Computed values

Task: estimate the DFT (PBEsol) result for AgAuCuSbTe4 (space group P222) (on the lattice of AgAuCuVTe4) (remark: without LO-TO splitting).
Answer: highest Γ-point phonon frequency 145 cm^-1

Task: estimate the PET-OMat-S (machine-learned potential) result for CrSnO2 (space group P63/mmc) (-0.75% biaxial strain in the (11-20) plane) (remark: without LO-TO splitting).
Answer: highest Γ-point phonon frequency 590 cm^-1

Q: What does DFT (PBEsol) give for Be4IrTl (space group F-43m) (remark: without LO-TO splitting)?
A: The highest Γ-point phonon frequency is 626 cm^-1.

Task: estimate the r2SCAN+D3(BJ) result for PoSe2 (space group C2/m) (remark: without LO-TO splitting).
Answer: highest Γ-point phonon frequency 208 cm^-1

Task: estimate the PET-OMat-S (machine-learned potential) result for KHBr2 (space group R-3m) (remark: without LO-TO splitting).
Answer: highest Γ-point phonon frequency 885 cm^-1

Q: What does DFT (PBEsol) give for ordered Ga0.2Al0.8As (space group I-4m2) (remark: without LO-TO splitting)?
A: The highest Γ-point phonon frequency is 386 cm^-1.

Q: What does MACE-MPA-0 (machine-learned potential) give for PtAg2Cu3 (space group P-6m2) (remark: without LO-TO splitting)?
A: The highest Γ-point phonon frequency is 201 cm^-1.

Task: estimate the hybrid DFT (HSE06) result for Na3TaS2Se2 (space group Fmm2) (remark: without LO-TO splitting).
Answer: highest Γ-point phonon frequency 437 cm^-1

Q: What does DFT (r2SCAN) give for ordered PbSe0.8Te0.2 (space group Immm) (remark: without LO-TO splitting)?
A: The highest Γ-point phonon frequency is 143 cm^-1.

Task: estimate the MACE-MPA-0 (machine-learned potential) result for MoIr2 (space group Cmcm) (remark: without LO-TO splitting).
Answer: highest Γ-point phonon frequency 201 cm^-1

Task: estimate the PET-OMat-S (machine-learned potential) result for LaCoP (space group I4_1md) (-1.6% biaxial strain in the (001) plane) (remark: without LO-TO splitting).
Answer: highest Γ-point phonon frequency 310 cm^-1

Q: What does DFT (PBEsol) give for CaGe2Si2 (space group P6_3/mmc) (remark: without LO-TO splitting)?
A: The highest Γ-point phonon frequency is 321 cm^-1.

Q: What does SOGGA11 give for ordered Li0.5Rb0.5NaS (space group P4mm) (remark: without LO-TO splitting)?
A: The highest Γ-point phonon frequency is 493 cm^-1.

Q: What does rVV10 give for Sn3CdO4 (space group Amm2) (on the lattice of Sn3ZnO4) (remark: without LO-TO splitting)?
A: The highest Γ-point phonon frequency is 483 cm^-1.

Q: What does PBEsol+D3 give for MgHgZn2Te4 (space group P-4m2) (remark: without LO-TO splitting)?
A: The highest Γ-point phonon frequency is 311 cm^-1.

Task: estimate the PBE0 result for Na2AgCl3 (space group Immm) (-1% biaxial strain in the (001) plane) (remark: without LO-TO splitting).
Answer: highest Γ-point phonon frequency 193 cm^-1